First-principles data

## oxygen interstitial in low-density a-InGaZnO4 with a density of 5.53 g cm⁻³, mean over sites
HSE06 hybrid DFT results
remark: a learned potential made the glass; not checked against measurements; it may sooner change its charge at most sites; a lower hop is often missed
lowest single-hop barrier (charge 0, the O-O bond passes to another pair of O): 1.55 eV

## H interstitial in amorphous In-Ga-Mg-O (In:Ga:Mg = 1:1:1), mean over sites
HSE06 (relaxed in HSE06) results
remark: a learned potential made the glass; not checked against measurements; only 9 of 18 sites gave a value; a larger cell would probably lower r2SCAN's barrier at some sites
lowest single-hop barrier from metal-bound H to hydroxyl, charge state -1: 1.16 eV

## oxygen vacancy (V_O) in amorphous indium tin oxide with In:Sn = 1:1, mean over sites
HSE06 hybrid DFT results
remark: a learned potential made the glass; not checked against measurements
smallest single-jump barrier for the vacancy to move, charge +2: 0.64 eV